anatase TiO2 co-doped with 4 Al and 4 Ta on Ti sites per 8 formula units, energetically most favorable arrangement found, stress-free cell (P2/c) | r2SCAN+rVV10 (remark: not checked against measurements) | share of O in the valence band edge 0.98 | share of Ta in the conduction band edge 0.85 | share of O in the conduction band edge 0.09 | share of Al in the conduction band edge 0.07